Simulation summary

DFT (LDA) predicts that LuAlO3 perovskite (compare: mixture) has a LDA equilibrium volume of 9.60 A^3/atom and a LDA-calculated formation enthalpy ΔHf at 0 K of -3.700 eV atom⁻¹.
DFT (LDA) predicts that Y2Ge (P-62m) (compare: mixture) has a LDA equilibrium volume of 23.86 A^3/atom, a LDA-calculated formation enthalpy ΔHf at 0 K of -0.718 eV atom⁻¹ and a largest atomic magnetic moment in the local density approximation of 0.00 Bohr magnetons.
DFT (LDA) predicts that Mn5Al (Cmmm) (compare: mixture) has a LDA equilibrium volume of 10.64 A^3/atom, a LDA-calculated formation enthalpy ΔHf at 0 K of -0.028 eV atom⁻¹ and a largest atomic magnetic moment in the local density approximation of 1.95 Bohr magnetons.
DFT (LDA) predicts that MgTaRu2 (Fm-3m) (compare: structure) has a LDA equilibrium volume of 14.49 A^3/atom and a LDA-calculated formation enthalpy ΔHf at 0 K of -0.311 eV atom⁻¹.
DFT (LDA) predicts that AuTi5N4 (R-3m) (compare: mixture) has a LDA equilibrium volume of 10.54 A^3/atom and a LDA-calculated formation enthalpy ΔHf at 0 K of -1.822 eV atom⁻¹.
DFT (LDA) predicts that Li2Pd2H (P4/mmm) (compare: elements) has a LDA equilibrium volume of 10.85 A^3/atom and a LDA-calculated formation enthalpy ΔHf at 0 K of -0.463 eV atom⁻¹.
DFT (LDA) gives Zr3Si (P42/n) (compare: mixture) a LDA equilibrium volume of 19.49 A^3/atom and a LDA-calculated formation enthalpy ΔHf at 0 K of -0.601 eV atom⁻¹. Experiment gives it a formation enthalpy of -52 kcal/mol (single crystal, 298.15 K).
DFT (LDA) predicts that HfTa2N (P4/nmm) (compare: mixture) has a LDA equilibrium volume of 14.46 A^3/atom and a LDA-calculated formation enthalpy ΔHf at 0 K of -1.008 eV atom⁻¹.
DFT (LDA) gives layered perovskite Sr2MoO4 (compare: elements) a LDA equilibrium volume of 13.37 A^3/atom, a LDA-calculated formation enthalpy ΔHf at 0 K of -2.873 eV atom⁻¹ and a largest atomic magnetic moment in the local density approximation of 0.00 Bohr magnetons.